DFT results

When an In atom (bonded to 5 O at 2.06 to 2.25 Å) in am-InGaZnO4 (quenched sample no. 4, free of defects) is calculated with r2SCAN (remark: such values missed their lab check, which had only other elements; a learned potential made the glass), the C_Q(¹¹⁵In) is -172 MHz and the electric-field-gradient (EFG) asymmetry η is 0.67.